LDA run on ordered Ba0.5Sr0.5TiO3 (Fm-3m, no. 225) (remark: doubtful: the cell and its end members may not have kept one structure) finished: energy of mixing from SrTiO3 and BaTiO3 in the Pm-3m structure = 7.015 meV/atom